Crystal & Space group & System & Functional & Remark & Result \\
\hline
tetragonal MnIr2Al3 & P4/mmm & biaxially strained by -2.4% in the (110) plane & PBEsol+DMFT & - & maximum long-time d-shell magnetic moment in the paramagnetic phase 1.489 μ_B; largest unscreened (instantaneous) d-shell local moment 2.281 μ_B; quasiparticle mass renormalization 2.755 \\
trigonal SrRuFeO6 & P-31c & - & PBEsol+DMFT & - & maximum long-time d-shell magnetic moment in the paramagnetic phase 2.893 μ_B; largest unscreened (instantaneous) d-shell local moment 3.138 μ_B \\
trigonal Hf4NbS8Te2 & P3m1 & +1% [11-20] uniaxial strain & PBEsol+DMFT & - & maximum long-time d-shell magnetic moment in the paramagnetic phase 0.305 μ_B; largest unscreened (instantaneous) d-shell local moment 1.754 μ_B; quasiparticle mass renormalization 1.168 \\
orthorhombic Co4CuNiAl2 & Cmmm & - & PBEsol+DMFT & - & maximum long-time d-shell magnetic moment in the paramagnetic phase 0.640 μ_B; largest unscreened (instantaneous) d-shell local moment 1.492 μ_B; quasiparticle mass renormalization 2.024 \\
V3Al & P4/mmm & - & PBEsol+DMFT & - & maximum long-time d-shell magnetic moment in the paramagnetic phase 0.314 μ_B; largest unscreened (instantaneous) d-shell local moment 1.946 μ_B; quasiparticle mass renormalization 1.377 \\
monoclinic FeMn2Ni & P2/m & - & PBEsol+DMFT & - & maximum long-time d-shell magnetic moment in the paramagnetic phase 1.456 μ_B; largest unscreened (instantaneous) d-shell local moment 2.479 μ_B; quasiparticle mass renormalization 2.576 \\
Cr3Fe2Co2 & Cm & - & PBEsol+DMFT & - & maximum long-time d-shell magnetic moment in the paramagnetic phase 1.565 μ_B; largest unscreened (instantaneous) d-shell local moment 2.234 μ_B \\
Zr3VIn2C2 & P3m1 & - & PBEsol+DMFT & - & maximum long-time d-shell magnetic moment in the paramagnetic phase 0.382 μ_B; largest unscreened (instantaneous) d-shell local moment 1.889 μ_B; quasiparticle mass renormalization 1.255 \\
K3CrO8 & I-42m & - & PBEsol+DMFT & - & maximum long-time d-shell magnetic moment in the paramagnetic phase 1.117 μ_B; largest unscreened (instantaneous) d-shell local moment 1.837 μ_B \\
trigonal FeCoNi & P3m1 & at the lattice parameters of RuCoNi & PBEsol+DMFT & - & maximum long-time d-shell magnetic moment in the paramagnetic phase 1.903 μ_B; largest unscreened (instantaneous) d-shell local moment 2.462 μ_B; quasiparticle mass renormalization 2.845 \\
orthorhombic MgTi2O4 & Cmcm & - & PBEsol+DMFT & - & maximum long-time d-shell magnetic moment in the paramagnetic phase 0.200 μ_B; largest unscreened (instantaneous) d-shell local moment 1.341 μ_B; quasiparticle mass renormalization 1.432 \\
Mo2TiSe6 & P-31m & - & PBEsol+DMFT & - & maximum long-time d-shell magnetic moment in the paramagnetic phase 0.220 μ_B; largest unscreened (instantaneous) d-shell local moment 1.831 μ_B; quasiparticle mass renormalization 1.158 \\
rhombohedral Co3Pt2Al3 & R-3m & at the lattice parameters of Co3Pt2Ni3 & PBEsol+DMFT & - & maximum long-time d-shell magnetic moment in the paramagnetic phase 1.153 μ_B; largest unscreened (instantaneous) d-shell local moment 1.637 μ_B; quasiparticle mass renormalization 3.169 \\
MnIrNiAl & Pmmm & - & PBEsol+DMFT & - & maximum long-time d-shell magnetic moment in the paramagnetic phase 3.597 μ_B; largest unscreened (instantaneous) d-shell local moment 3.747 μ_B \\
orthorhombic NbMoAuAl5 & Pmm2 & - & PBEsol+DMFT & - & maximum long-time d-shell magnetic moment in the paramagnetic phase 0.117 μ_B; largest unscreened (instantaneous) d-shell local moment 1.727 μ_B; quasiparticle mass renormalization 1.102 \\
tetragonal Fe5Ir4 & I4/mmm & - & PBEsol+DMFT & not the ground state & maximum long-time d-shell magnetic moment in the paramagnetic phase 1.103 μ_B; largest unscreened (instantaneous) d-shell local moment 2.101 μ_B; quasiparticle mass renormalization 2.085 \\